First-principles data

monoclinic (P21/c) Hf0.5Zr0.5O2 with Mg on 6.25% of the cation sites and Ta on 12.5% of the cation sites, stress-free, one quasi-random Hf13Zr13Ta4Mg2O64 cell / r2SCAN (remark: not checked against measurements) / ε_∞ (mean): 4.72
rearranged OH-bearing amorphous Ta2O5 surface at an adsorbed HCl coverage of 6.3 nm⁻², 1.27 nm^2 surface supercell / r2SCAN+rVV10 (remark: a rebuilt layer, which a real surface needn't reach; one patch of a glass that a learned potential made; the starting surface has a lower form) / valence band maximum of the slab's upper half relative to vacuum: -7.50 eV / E_LUMO − E_vac for the upper half of the slab: -4.55 eV